Formula  Space group  System  Method  Remark  Result
Sc4AgAl3  Pmmm  lanthanum substitutional on scandium (next to 8 Al), 1 in 16  r²SCAN  -  N(E) within ~0.4 eV of EF 0.634 states/eV per atom
Bi3TeSe3  P21/m  lead substitutional on bismuth (next to 4 Se and 2 Te), 1 in 12  SCAN+rVV10  doubtful: it includes the strain energy of another functional's geometry  energy of substitution -0.68 eV